Simulation summary

## underdense amorphous InGaZnO₄ of density 4.75 g/cm³, Ga atom (neighbours O at 1.82, 1.85, 1.89 and 1.90 Å; nearest metal In at 3.02 Å; 4.72 Å from the defect) at an O vacancy (charge +1; the missing O was bonded to 2 In and 1 Zn; nearest metals In at 2.1 Å, Zn at 2.5 Å, In at 2.5 Å, Ga at 3.1 Å and Ga at 3.6 Å)
r²SCAN results
remark: not checked against measurements; a learned potential made the glass; this method's Ga and In couplings were 30 to 70% too small in two measured radicals; the isotropic part lacks core polarization; this form is never the stable one in HSE06
⁶⁹Ga isotropic HFC constant: 57.6 MHz
smallest-magnitude ⁶⁹Ga A-tensor principal value: 55.3 MHz
intermediate-magnitude principal value of the ⁶⁹Ga hyperfine tensor: 55.9 MHz
⁶⁹Ga HFC tensor principal value of greatest magnitude: 61.5 MHz

## otherwise H-passivated Si(001)-(2×1) surface, band of the Si-H stretch of SiH bonded to Ge and two Si (one mode per cell) at the reacting site after the step Si2H6(g) → Si2H5* + H* (at the two atoms of one dimer (bare Si and bare Ge)), 2.4 nm² cell
PBEsol results
remark: not checked against measurements; the product may have lower forms; rough, from few k-points
sum of the two in-plane components of the infrared intensity per cell: 16 km/mol